DFT results

1. the reaction MoF5* + AlH3* → AlH3F* + MoF4* on Mo(110): rev-vdW-DF2 (remark: a reactant or product has no intact minimum; further bonds break past the saddle) stretched Mo-F bond length in the TS geometry (bond breaking) 2.43 Å, F-Al bond length in the transition state (forming bond) 2.72 Å, modulus of the imaginary harmonic frequency of the transition structure on a rigid slab 77 cm⁻¹, Bader charge on the adsorbate in the transition state (net) -2.01 e, zero-point energy correction to the forward activation energy -0.02 eV
2. decomposition of adsorbed Mo(HF)(NH)F2 to adsorbed Mo(NH)F2 and HF over the Mo/N-terminated (001) surface of β-Mo2N: rev-vdW-DF2 stretched Mo-F bond length in the TS geometry (bond breaking) 2.88 Å, modulus of the imaginary harmonic frequency of the transition structure on a rigid slab 92 cm⁻¹, Bader charge on the adsorbate in the transition state (net) -0.91 e, zero-point energy correction to the forward activation energy -0.05 eV
3. the reaction MoF5* + H* → MoF4* + HF* on Si-terminated hexagonal MoSi2(10-11): rev-vdW-DF2 (remark: the surface itself rearranges) stretched Mo-F bond length in the TS geometry (bond breaking) 3.39 Å, F-H bond length in the transition state (forming bond) 1.11 Å, modulus of the imaginary harmonic frequency of the transition structure on a rigid slab 641 cm⁻¹, Bader charge on the adsorbate in the transition state (net) -1.60 e, zero-point energy correction to the forward activation energy -0.08 eV
4. reaction MoF5* + SiCl3* → MoF4* + SiCl3F* on the Si-terminated Mo3Si(110) surface: rev-vdW-DF2 (remark: further bonds break past the saddle) stretched Mo-F bond length in the TS geometry (bond breaking) 1.90 Å, F-Si bond length in the transition state (forming bond) 2.96 Å, modulus of the imaginary harmonic frequency of the transition structure on a rigid slab 75 cm⁻¹, Bader charge on the adsorbate in the transition state (net) -2.08 e, zero-point energy correction to the forward activation energy -0.01 eV